DFT results

HISS predicts that a sulfur substitutional on oxygen in corundum (aluminium oxide) (net spin 1 μB at charge +5 and 0 μB at charge +4) (remark: it has rearranged away from the named sites; an unsure charge correction; this method missed its lab check) has a (5+/4+) charge transition level above the VBM of 1.59 eV and a (5+/4+) charge transition level below the CBM of 7.86 eV.

rev-vdW-DF2 predicts that the N adatom on the S side of free-standing monolayer Janus 2H-MoSSe (remark: the same atoms are lower as another defect; such values missed their lab check) has a (+/0) charge transition level above the VBM of 0.50 eV, a (+/0) charge transition level below the CBM of 1.12 eV, a Fermi-level position of the +1/0 charge-state transition, with the vacuum level as zero of -5.37 eV, a (0/-) charge transition level above the VBM of 1.31 eV, a (0/-) charge transition level below the CBM of 0.30 eV and a Fermi-level position of the 0/-1 charge-state transition, with the vacuum level as zero of -4.55 eV.

r²SCAN+rVV10 + spin-orbit coupling predicts that C on Se's site beside a vacancy of Se in the same plane in free-standing monolayer 2H-WSe2 (remark: such values missed their lab check) has a (0/-) charge transition level above the VBM of 0.74 eV, a (0/-) charge transition level below the CBM of 0.67 eV, a Fermi-level position of the 0/-1 charge-state transition, with the vacuum level as zero of -4.35 eV, a (-/2-) charge transition level above the VBM of 1.70 eV, a (-/2-) charge transition level below the CBM of -0.28 eV and a Fermi-level position of the -1/-2 charge-state transition, with the vacuum level as zero of -3.39 eV.

DD-RSH-CAM predicts that an erbium substitutional on zirconium in ordered Hf0.5Zr0.5O2 (space group P-1, no. 2) (an ordered alloy) (remark: a charge may not be stable; this method missed its lab check; 4f levels left out) has a (+/-) charge transition level above the VBM of 1.57 eV and a (+/-) charge transition level below the CBM of 4.95 eV.